Calculated properties

chalcopyrite CdGeAs2 in I-42d, Ge on Cd's site / HSE06 / transition level above valence band (+2/+1): 0.51 eV / transition level below conduction band (+2/+1): 0.01 eV / transition level above valence band (+1/0): 0.52 eV / transition level below conduction band (+1/0): 0.00 eV